DFT results

1. 2H-copper scandium oxide (P6_3/mmc), (0001) biaxial strain, ε = -1%: GGA-PBEsol (remark: doubtful) strain component in the direction normal to (0001) 0.577 %
2. MgCd2STe2 (Imm2), +3% biaxial strain in the (100) plane: PBE+D3(BJ) calculated min. direct gap 0.531 eV
3. WNbCsO6 (Imma), (100) biaxial strain, ε = +1.5%: r²SCANh calculated min. direct gap 4.042 eV
4. In7NP6 (Imm2), shear strain of +2.4% between the [010] and [001] directions: GGA-PBEsol avg. NN distance rNN 2.434 Å, min. In–1NN distance 2.185 Å, largest In–ligand distance in the first coordination shell 2.580 Å